Calculated properties

rhombohedral GeSi11 [R3] | HSE12 | computed widest band gap in the vicinity of the Fermi level 1.155 eV | computed energy of the lowest unoccupied state relative to the highest occupied state 1.155 eV
tetragonal K3PdH5 [P4/mbm], substitutional Sr impurity at the K site (Sr_K) (10-fold site), 1/12 substitution | r²SCAN | substitution energy 0.21 eV
tetragonal Hf4MoPd [P4/mmm] | HSE06 | computed E_gap 0.00 eV
rhombohedral SrNi4O8 [R-3m], substitutional Be impurity at the Ni site (Be_Ni) (site 1 of 2), 1/8 substitution | PBEsol+DMFT | max. long-lived d moment (PM state) 1.636 Bohr magnetons | instantaneous d-shell moment (maximum over sites) 1.741 Bohr magnetons
(11-20) rhombohedral InGa4NAs4 surface [R3m], slab thickness = 7.8 Å | optB86b-vdW | electron affinity 4.38 eV
Mg3Y2Au4, thin (10-10)-oriented layer, ~8 Å thick, indexed on the ordered crystal's axes | HSE12 | computed E_gap 0.00 eV
Sc2SiSe [R-3m], (11-20) surface, 7.6 Å film | LDA (remark: doubtful: it includes the strain energy of another functional's geometry) | E_surf 1.46 J m-2
Ti2TaNb3 [P-1], (010) surface, 5.3 Å film | PBEsol | E_surf 2.50 J m-2
Al5P2As2Sb [Cm], (010) surface, 4.0 Å film | PBEsol | electron affinity 3.80 eV
WRh2Cu, thin (100)-oriented layer, thickness ≈ 8 Å, indexed as {110} in the underlying tetragonal cell, Ni substituted for the outermost Cu | PBEsol | nearest-neighbor distance averaged over all atoms 2.528 angstrom | thickness between the outermost atoms 5.806 angstrom | nearest-neighbour distance from a substitution site to the rest of the slab 2.524 angstrom
tetragonal MgLa2Ir3Ge4 [P-4m2], substitutional In impurity at the Mg site (In_Mg), 1/4 substitution | HSE06 | substitution energy 0.36 eV
(110) tetragonal BaCaZn surface [P4/mmm], slab thickness = 5.5 Å | LDA (remark: doubtful) | density of states within about 0.2 eV of the Fermi energy 0.894 states/eV per atom